## Ba2Mg(BO3)2 (R-3m), gap: HSE06, wavelength: 420, thickness: 500
r2SCAN with independent particles and HSE06's gap, at long wavelengths results
zero-frequency IPA refractive index n(0): 1.783
long-wavelength birefringence in the independent-particle approximation: 0.083

## BaCe(PO4)2 (C2/m)
the Bethe-Salpeter equation (on r2SCAN's bands) results
lowest singlet exciton binding energy from the Bethe–Salpeter equation: 1.389 eV
singlet–triplet exchange splitting of the lowest exciton: 41.7 meV
f_osc (first bright exciton, optimal polarization): 0.3 per nm³
total oscillator strength of the lowest bright exciton: 0.11 per nm³
splitting between the lowest singlet and the first non-dark singlet: 290 meV
energy of the first bright exciton relative to the lowest singlet exciton: 327 meV

## Ni2SbTe (P-6m2)
r²SCAN results
ρ_calc: 8.59 g/cm3
E_compound − E_competing phases: 42 meV per atom
cohesive energy E_c: 3.71 eV atom⁻¹
density of states at the Fermi level: 0.59 per eV per atom

## AgInSiS4 (I-4)
r2SCAN, of the electrons alone, at long wavelengths results
double refraction: 0.011
n: 2.343

## Nb6Zn7 intermetallic (R-3m)
r2SCAN, from the optical spectrum results
plasma frequency ω_p of the free electrons: 2.40 eV

## Sc4Se3S (Cmmm)
r2SCAN, at 300 K with vibrations results
vibrationally corrected r²SCAN volume at 300 K: 19.98 Å3/atom

## La3SbSe2 (Immm)
r²SCAN results
volume per atom: 31 Å3/atom

## NaMgVO4 (Cmcm)
r2SCAN+U results
formation energy from the elements: -2.6 eV atom⁻¹

## Mg2Zr5O12 (magnesium zirconium oxide) (P-1)
DD-r2SCANH with spin-orbit coupling results
DD-r²SCANH E_g(min. direct) − E_g(fundamental): 0.02 eV

## Ge2Te3 (P-1)
Meep, on r2SCAN+rVV10 with the gap of HSE06 results
WGP extinction ratio at 365 nm: 21.9 dB
WGP transmission T (λ = 365 nm): 69 %

## Sc2PtGe (scandium platinum germanide) (P2_1/m)
r²SCAN results
ρ_calc: 7.76 g/cm3
E_compound − E_competing phases: -26 meV per atom
density of states at the Fermi level: 0.12 per eV per atom

## Gd2AsO5 (P4/n), (110) surface
r²SCAN results
E_surf: 1.0 J/m2

## NaCl-type BaPo
r2SCAN+rVV10 results
shear modulus μ: 17 GPa
elastic modulus: 43 GPa

## SrTeO3 (P2_1/c)
r²SCAN results
net spin moment: 0.0 Bohr magnetons per atom

## YRu2O6 (yttrium ruthenium oxide) (P-31m)
r2SCAN+DMFT at 600 K with no U on the anions, paramagnetic, from the conductivity under 0.5 eV results
remark: as a metal, which may be false
DMFT plasma energy from the partial conductivity sum rule with a cutoff of 0.5 eV: 2.45 eV

## Nb6AlSb (niobium aluminum antimonide) (Pm-3), (201) slab
r²SCAN results
E_surf: 2.1 J/m2

## RbGe (rubidium germanide) (I4_1/acd)
HSE06 results
theoretical band gap: 1.5 eV

## tetradymite-type Bi2TeSe2
r2SCAN+rVV10 results
largest eigenvalue of κ_lat (r2SCAN, phonon BTE, T = 300 K): 2.17 W/m·K

## diamond cubic Si
MPB, on r2SCAN with the gap of HSE06 results
remark: the shortest wavelength that was tried
short-wavelength limit of anomalous group-velocity dispersion in a waveguide: 1207 nm

## α-B2O3 (P3_121)
r²SCAN results
ρ_calc: 2.52 g/cm3
E_compound − E_competing phases: -1284 meV per atom
cohesive energy E_c: 6.72 eV atom⁻¹
experiment: density 2.56 g/cm³ (B2O3-I (hexagonal)), cohesive energy 6.4718 eV per atom (hexagonal, 0 K)

## Ba3ZnO4 (barium zinc oxide) (R-3c)
r2SCANh results
theoretical band gap: 3.3 eV

## Ga4GeSb2Te (I-42m)
strained cells' levels (r2SCAN, without spin-orbit coupling) results
valence-band deformation potential: 2.0 eV

## Sc2S (scandium sulfide) (P4/nmm), (110) slab
r²SCAN results
electron work function: 3.1 eV

## Na2ZnS2 (sodium zinc sulfide) (Ibam)
DD-r2SCANH with spin-orbit coupling results
DD-r²SCANH E_g(min. direct) − E_g(fundamental): 0.00 eV